Simulation summary

* Fe2 Sc7 Se2 (#44): r2SCAN average Sc Bader charge 1.27 e, average Fe Bader charge -2.81 e, average Se Bader charge -1.63 e
* Mg2NiAuN (P4/mmm): r2SCAN average Mg Bader charge 1.67 e, average Ni Bader charge 0.23 e, average Au Bader charge -1.70 e, average N Bader charge -1.86 e
* C4H9CaCl2N3O11 (#2): r²SCAN+rVV10 average Ca Bader charge 1.68 e, average C Bader charge 0.90 e, average O Bader charge -1.11 e, average N Bader charge -1.33 e, average H Bader charge 0.48 e, average Cl Bader charge 3.32 e
* trisodium oxybromide (#221): r2SCAN average Na Bader charge 0.85 e, average O Bader charge -1.62 e, average Br Bader charge -0.92 e
* Cu1 La1 O6 Ru1 Sr1 (#7): r²SCAN+U average Sr Bader charge 1.63 e, average La Bader charge 2.18 e, average Cu Bader charge 1.27 e, average Ru Bader charge 2.07 e, average O Bader charge -1.19 e
* Cl8 H2 Na1 Sb1 (#12): r²SCAN+rVV10 average Na Bader charge 0.89 e, average Sb Bader charge 2.36 e, average H Bader charge 0.36 e, average Cl Bader charge -0.50 e
* ordered YSn0.5Si0.5 (#11): r2SCAN average Y Bader charge 1.53 e, average Sn Bader charge -1.39 e, average Si Bader charge -1.67 e
* Mn6Ga2N (P4/mmm): r2SCAN average Mn Bader charge 0.49 e, average Ga Bader charge -0.64 e, average N Bader charge -1.68 e
* ordered Ba0.5Sr0.5Ag5 (#47): r2SCAN average Ba Bader charge 1.30 e, average Sr Bader charge 1.44 e, average Ag Bader charge -0.27 e
* Ag1 As1 Na2 O4 (#31): r2SCAN average Na Bader charge 0.88 e, average Ag Bader charge 0.62 e, average As Bader charge 2.79 e, average O Bader charge -1.29 e
* HgCd5O6 (C2/m): r2SCAN average Hg Bader charge 0.95 e, average Cd Bader charge 1.26 e, average O Bader charge -1.21 e
* CaY3Rh4 (P4/mmm): r2SCAN average Ca Bader charge 1.28 e, average Y Bader charge 1.60 e, average Rh Bader charge -1.52 e
* B1 Bi1 Sc3 (#65): r2SCAN average Sc Bader charge 1.44 e, average B Bader charge -2.53 e, average Bi Bader charge -1.77 e
* Au6 Ga1 Y2 (#164): r2SCAN average Y Bader charge 1.89 e, average Au Bader charge -0.74 e, average Ga Bader charge 0.64 e
* Al5 Mn1 Ni6 (#65): r2SCAN average Mn Bader charge 0.59 e, average Ni Bader charge -1.64 e, average Al Bader charge 1.85 e
* Zr3Mn2In (P4/mmm): r2SCAN average Zr Bader charge 0.82 e, average Mn Bader charge -0.78 e, average In Bader charge -0.90 e
* Ba1 N3 Ru1 (#63): r2SCAN average Ba Bader charge 1.49 e, average Ru Bader charge 0.99 e, average N Bader charge -0.83 e
* Cd2 K2 Se1 Te2 (#12): r²SCAN+rVV10 average K Bader charge 0.82 e, average Cd Bader charge 0.64 e, average Te Bader charge -0.88 e, average Se Bader charge -1.15 e
* Zn2In2S5 (R3m): r²SCAN+rVV10 average Zn Bader charge 0.96 e, average In Bader charge 1.38 e, average S Bader charge -0.93 e
* Pd4AgAu3 (P2/m): r2SCAN average Pd Bader charge 0.01 e, average Ag Bader charge 0.23 e, average Au Bader charge -0.09 e
* F6 Hf1 Sn1 (#12): r2SCAN average Hf Bader charge 2.92 e, average Sn Bader charge 1.75 e, average F Bader charge -0.78 e
* Nb1 Po1 Rb3 Se3 (#160): r²SCAN+rVV10 average Rb Bader charge 0.79 e, average Nb Bader charge 1.62 e, average Po Bader charge -0.99 e, average Se Bader charge -1.01 e
* Ag2 Ga2 Sr5 (#64): r2SCAN average Sr Bader charge 1.27 e, average Ag Bader charge -1.52 e, average Ga Bader charge -1.66 e
* Hf2 Ir1 Rh1 (#63): r2SCAN average Hf Bader charge 1.73 e, average Rh Bader charge -1.76 e, average Ir Bader charge -1.70 e
* Au1 Ga1 S2 (#7): r2SCAN average Au Bader charge 0.18 e, average Ga Bader charge 1.29 e, average S Bader charge -0.74 e
* Mn2 Si2 U1 (#139): r2SCAN average U Bader charge 1.46 e, average Mn Bader charge 0.26 e, average Si Bader charge -0.98 e
* K1 Pa1 Pt1 S3 (#63): r2SCAN average K Bader charge 0.84 e, average Pt Bader charge -0.25 e, average Pa Bader charge 2.22 e, average S Bader charge -0.93 e
* Ba2 Ir1 O12 Pt3 (#12): r2SCAN average Ba Bader charge 1.71 e, average Pt Bader charge 1.82 e, average Ir Bader charge 2.22 e, average O Bader charge -0.92 e
* MgZn2Cl6 (Ibam): r²SCAN+rVV10 average Mg Bader charge 1.72 e, average Zn Bader charge 1.18 e, average Cl Bader charge -0.68 e
* C1 Co1 Hf1 Ru2 (#123): r2SCAN average Hf Bader charge 1.74 e, average Co Bader charge 0.07 e, average Ru Bader charge -0.37 e, average C Bader charge -1.07 e
* In1 Sc2 (#189): r2SCAN average Sc Bader charge 1.18 e, average In Bader charge -2.35 e
* Al3 Sc4 Zn1 (#166): r2SCAN average Sc Bader charge 1.32 e, average Zn Bader charge -1.22 e, average Al Bader charge -1.36 e